r2SCAN+SOC run on BaLaAgTe₂Se (#63) finished: undoped Seebeck coefficient with scattering by density of states (600 K) = -404 μV/K, undoped Seebeck coefficient with scattering by density of states (900 K) = -357 μV/K
r2SCAN+rVV10 and r2SCAN run on BaAg₂SnSeS₃ (#1) (remark: signs depend on the cell's orientation) finished: piezoelectric stress coefficient (e11) = 0.22 C/m², piezoelectric stress coefficient (e12) = -0.01 C/m², piezoelectric stress coefficient (e13) = 0.01 C/m², piezoelectric stress coefficient (e14) = 0.00 C/m², piezoelectric stress coefficient (e15) = 0.01 C/m², piezoelectric stress coefficient (e16) = -0.04 C/m²
r2SCAN+rVV10 and r2SCAN run on ordered InAs₀.₇₅P₀.₂₅ (#25) (remark: signs depend on the cell's orientation) finished: piezoelectric strain coefficient (d15) = -1.4 pC/N, piezoelectric strain coefficient (d24) = 1.4 pC/N, piezoelectric strain coefficient (d31) = -0.7 pC/N, piezoelectric strain coefficient (d32) = 0.7 pC/N, piezoelectric strain coefficient (d33) = -0.1 pC/N
r2SCAN+U run on Sr₄Mn₃O₁₀ (#64), calculated at 600 K finished: median free path (heat carriers) = 2.0 nm, median speed (heat carriers) = 2.7 km/s, median lifetime (heat carriers) = 0.80 ps
r2SCAN+U run on FeNbO₄ (#12), calculated at 300 K finished: frequency below which heat is carried (50%) = 69 cm-1, frequency below which heat is carried (90%) = 258 cm-1
r2SCAN+SOC run on Cu₃TaTe₂Se₂ (#35), p-type carriers finished: Seebeck coefficient at 300 K (doping 1e+18 per cm³) = 399 μV/K, Seebeck coefficient at 300 K (doping 1e+19 per cm³) = 210 μV/K, Seebeck coefficient at 300 K (doping 1e+20 per cm³) = 80 μV/K, Seebeck coefficient at 300 K (doping 1e+21 per cm³) = 54 μV/K
r2SCAN+SOC run on cubic perovskite CsCaBr₃ (#221), p-type carriers finished: Seebeck coefficient at 300 K (doping 1e+18 per cm³) = 655 μV/K, Seebeck coefficient at 300 K (doping 1e+19 per cm³) = 458 μV/K, Seebeck coefficient at 300 K (doping 1e+20 per cm³) = 268 μV/K, Seebeck coefficient at 300 K (doping 1e+21 per cm³) = 114 μV/K
HSE06+SOC run on YRh₃C (#221), n-type carriers finished: Seebeck coefficient at 300 K (doping 1e+18 per cm³) = -10 μV/K, Seebeck coefficient at 300 K (doping 1e+19 per cm³) = -10 μV/K, Seebeck coefficient at 300 K (doping 1e+20 per cm³) = -11 μV/K, Seebeck coefficient at 300 K (doping 1e+21 per cm³) = -11 μV/K